First-principles data

## SrTa4O11 (P6_322, #182), sodium dopant on a tantalum site (Na_{Ta}) (site 1 of 2), 1 in 8
PBEsol+SOC results
net magnetic moment of the simulation cell (spin only): 3.99 μ_B
largest local spin magnetic moment μ_spin: 0.448 μ_B
largest absolute orbital contribution to an atom's magnetic moment: 0.006 μ_B

## double perovskite Ba2YSbO6, molybdenum dopant on an antimony site (Mo_{Sb}), 1 in 4
r2SCAN+rVV10 results
net magnetic moment of the simulation cell (spin only): 1 μ_B
largest local spin magnetic moment μ_spin: 0.610 μ_B

## 2H-YCuO2 (P6_3/mmc, #194), arsenic dopant on an oxygen site (As_{O}), 1 in 16
r2SCAN results
net magnetic moment of the simulation cell (spin only): 1 μ_B
largest local spin magnetic moment μ_spin: 0.222 μ_B

## BaOsTeO6 (P312, #149), neutral lithium in an interstitial position (Li_{i}), 27-atom cell
rSCAN results
net magnetic moment of the simulation cell (spin only): 5 μ_B
largest local spin magnetic moment μ_spin: 1.374 μ_B

## Mg2SiO4 (dimagnesium silicate) (P-3m1, #164), tantalum dopant on a magnesium site (Ta_{Mg}) (site 1 of 2), 1 in 8
r2SCAN+SOC results
net magnetic moment of the simulation cell (spin only): 2.969 μ_B
largest local spin magnetic moment μ_spin: 1.986 μ_B
largest absolute orbital contribution to an atom's magnetic moment: 0.231 μ_B

## K3LaBr6 (R-3), Sr substituting for K (site 1 of 2), 1 in 12
DSH results
remark: doubtful
net magnetic moment of the simulation cell (spin only): 1 μ_B

## GdTaO4 (P2/c), Cr substituting for Ta, 1 in 4
PBEsol results
net magnetic moment of the simulation cell (spin only): 29 μ_B
largest local spin magnetic moment μ_spin: 6.879 μ_B

## hexagonal GST147 (P-3m1, #164), titanium dopant on a germanium site (Ti_{Ge}), 1 in 4
r2SCAN+rVV10 results
remark: doubtful: the moment doesn't fit the electron count, so bands are partly filled on this k-mesh
net magnetic moment of the simulation cell (spin only): 1.899 μ_B
largest local spin magnetic moment μ_spin: 1.366 μ_B

## In7N2PAs4 (Imm2, #44), neutral phosphorus interstitial (P_{i}), 28-atom cell
AM05 results
remark: doubtful: the moment doesn't fit the electron count, so bands are partly filled on this k-mesh
net magnetic moment of the simulation cell (spin only): 0.876 μ_B
largest local spin magnetic moment μ_spin: 0.438 μ_B

## Cs2TaOCl5 (I4mm, #107), neutral vacancy on the chlorine sublattice (V_{Cl}) (site 2 of 2), 36-atom cell
r2SCAN results
remark: doubtful
net magnetic moment of the simulation cell (spin only): 1 μ_B
largest local spin magnetic moment μ_spin: 0.219 μ_B

## scheelite-type calcium molybdenum oxide, iridium dopant on a calcium site (Ir_{Ca}), 1 in 8
r2SCAN+rVV10 results
net magnetic moment of the simulation cell (spin only): 3 μ_B
largest local spin magnetic moment μ_spin: 2.170 μ_B

## K2MgSnTe4 (I-42m, #121), neutral vacancy on the magnesium sublattice (V_{Mg}), 32-atom cell
MGGAC results
remark: doubtful
net magnetic moment of the simulation cell (spin only): 2 μ_B

## Ca2CoNiN2 (Pmmm, #47), iridium dopant on a cobalt site (Ir_{Co}), 1 in 4
LDA results
remark: doubtful
net magnetic moment of the simulation cell (spin only): 0.541 μ_B

## Pt3Ni2CuAl6 (P2/m, #10), iron dopant on a nickel site (Fe_{Ni}), 1 in 4
SOGGA results
remark: doubtful
net magnetic moment of the simulation cell (spin only): 1.071 μ_B

## MgMnCr4Se8 (F-43m, #216), neutral vacancy on the chromium sublattice (V_{Cr}), 28-atom cell
MS1 results
net magnetic moment of the simulation cell (spin only): 28 μ_B
largest local spin magnetic moment μ_spin: 4.291 μ_B

## hexagonal diamond elemental silicon (P6_3/mmc, #194), substitutional silver (Ag_{Si}), 1 in 48
PBEsol results
remark: doubtful
net magnetic moment of the simulation cell (spin only): 0.264 μ_B
largest local spin magnetic moment μ_spin: 0.019 μ_B